Calculated properties

Task: estimate the HSE06 result for BaSb2F8 (100) (C2/m, no. 12) (top layer F, then Sb, from the bulk band edges).
Answer: EA 2.56 eV

Q: What does HSE06 give for a defect pair of Ta incorporated on the Sn sublattice and a vacancy on the Sn sublattice (Ta_Sn–V_Sn) in rutile SnO2 (remark: Ta_Sn–v_Sn can rearrange into a lower defect; shallow levels aren't counted)?
A: The lowest stable charge state is -3 e.

Q: What does r2SCAN give for Co2SrAs2 (101) (I4/mmm, no. 139) (top layer As, then Co)?
A: The work function φ is 4.37 eV.

Task: estimate the HSE06 result for a defect pair of Al incorporated on the Hf sublattice and Al incorporated on the Hf sublattice (Al_Hf–Al_Hf) in ordered Hf0.5Zr0.5O2 (Pc, no. 7) (an ordered alloy) (remark: the host may rearrange around Al_Hf–Al_Hf(0)).
Answer: association energy (neutral pair from neutral constituents, energy cost of separating the pair) 1.45 eV

Task: estimate the r2SCAN+rVV10 result for CsOH (P21/m).
Answer: cell volume per atom 19.1 Å^3/atom

Q: What does HSE06 give for a random substitutional alloy of AlAs0.255Sb0.745 (F-43m, no. 216)?
A: The L-point conduction-band edge relative to the valence-band top is 2.02 eV.

Q: What does r2SCAN give for Cu4Hf3Si4 (001) (Immm, no. 71) (top layer half a layer of Hf, then 2 Cu and, on the other side, top layer half a layer of Hf, then HfSi2)?
A: The average surface energy of the two slab faces is 1.95 J m-2 and the average tensile surface stress (τ_11 + τ_22)/2 is 1.0 N/m.

Task: estimate the r2SCAN result for Ca3IrC3N3 (0001) (P6_3/m, no. 176) (top layer Ca3IrC3N3, then Ca3IrC3N3, from the bulk band edges).
Answer: EA 2.36 eV

Q: What does r2SCAN+rVV10 give for Mo2TiSe4S2 (0001) (P3m1, no. 156) (top layer Se, then Mo, Se, Se, Mo, Se and S)?
A: The work function φ is 5.17 eV.

Task: estimate the r2SCAN with HSE06 band edges result for Se incorporated on the As sublattice (Se_As) in FeAs4 (C222_1, no. 20) (site 8c at 0.18 0.19 0.62).
Answer: (+1/0) CTL above the VBM 1.40 eV and (+1/0) CTL below the CBM 0.10 eV

Task: estimate the r2SCAN with HSE06 band edges result for a vacancy on the O sublattice (V_O) in Cd2Na3AsO6 (C2/m, no. 12) (site 4i at 0.29 0 0.7, in the growth that favours it most) (remark: further charges may be stable).
Answer: defect formation energy E^f for a mid-gap Fermi level 0.32 eV

Task: estimate the HSE06 result for a defect pair of a vacancy on the Hf sublattice and H at an interstitial site (V_Hf–H_i) in ferroelectric orthorhombic HfO2 (remark: the host may rearrange around v_Hf–H_i(+2); a lower state of v_Hf–H_i(+2) may be missing; the host may rearrange around v_Hf–H_i(+1)).
Answer: (+2/+1) CTL above the VBM 0.58 eV and (+2/+1) CTL below the CBM 5.51 eV

Task: estimate the HSE06 result for PtSeS (C2/m, no. 12).
Answer: computed E_g (1L) 2.10 eV

Task: estimate the r2SCAN+rVV10 result for a neutral Nd vacancy in La2Nd2H (P4/mmm) (site 1a at 0 0 0, Nd-rich).
Answer: defect formation energy 1.53 eV

Task: estimate the HSE06 result for a defect pair of a vacancy on the O sublattice and H at an interstitial site (V_O–H_i) in Si2N2O (Cmc2_1, no. 36).
Answer: spin magnetic moment in the -1 charge state 0 μB and spin magnetic moment in the -2 charge state 1 μB

Q: What does r2SCAN give for Ca4AsNSe (100) (I4mm, no. 107) (top layer Ca4AsNSe, then Ca4AsNSe)?
A: The energy of occupied surface states above the valence band maximum is 0.20 eV and the half the trace of the surface stress tensor (tensile positive) is 0.4 N/m.

Q: What does HSE06 give for a vacancy on the O sublattice (V_O) in hexagonal Y2O3 (P-3m1, no. 164) (site 1a at 0 0 0) (remark: further charges may be stable)?
A: The (+2/0) CTL above the VBM is 4.39 eV and the (+2/0) CTL below the CBM is 1.36 eV.

Q: What does r2SCAN give for the (10-1) surface of Ag2Cr2O7 (P-1) (ending in O (out of CrO) over O, O, Cr (out of CrO) and CrO, from the bulk band edges)?
A: The E_vac − E_VBM is 7.48 eV.

Q: What does r2SCAN+rVV10 with HSE06 band edges give for a vacancy on the P sublattice (V_P) in Sn2Mg2As3P (C2, no. 5)?
A: The ZPL for capture of a valence-band hole (initial charge state -1) is 0.85 eV, the lattice reorganization energy λ (h⁺ capture, initial q = -1) is 0.19 eV, the mean phonon energy E_ph for capture of a hole by the -1 charge state is 15 meV, the lower bound to the Huang-Rhys S factor for hole capture at a centre in charge state -1 is 12.9, the classical hole capture barrier (q = -1) is 0.58 eV and the emission peak energy for radiative hole capture in charge state -1 is 0.66 eV.

Task: estimate the r2SCAN result for the (100) surface of CuNb13O33 (C2/m) (ending in half a plane of O over Nb, O, half a plane of O, NbO, O, half a plane of O and NbO2, from the bulk band edges).
Answer: E_vac − E_VBM 4.98 eV

Task: estimate the r2SCAN result for the (0001) surface of YMg2Ni9 (R-3m) (ending in half a plane of Ni over Mg).
Answer: work function φ 3.51 eV

Q: What does r2SCAN give for Ag4Ca3Ge4 (001) (Immm, no. 71) (top layer half a layer of Ca, then 2 Ag)?
A: The work function φ is 3.36 eV.

Task: estimate the HSE06 result for Ga2Cu2Te3S (11-1) (C2, no. 5) (top layer CuGaTeS, then Cu, from the bulk band edges).
Answer: E_vac − E_VBM 5.28 eV

Task: estimate the r2SCAN with HSE06 band edges result for Cl on S's site in K2ZnSb(SH)S3 (P-1) (site 2i at 0.01 0.8 0.29, in equilibrium with the phases into which the crystal would decompose).
Answer: defect formation energy E^f for a mid-gap Fermi level 1.68 eV